Mo9W2(001) [C2/m, #12], 10.9 Å thick by r2SCAN → nearest-neighbor distance averaged over all atoms 2.643 Å, separation of the film's two opposite outermost atomic planes 9.602 Å, minimum distance between any two atoms 2.570 Å
VCo(110) [Pm-3m, #221], 6.1 Å thick by r2SCAN (remark: doubtful) → nearest-neighbor distance averaged over all atoms 2.458 Å, separation of the film's two opposite outermost atomic planes 4.090 Å, minimum distance between any two atoms 2.414 Å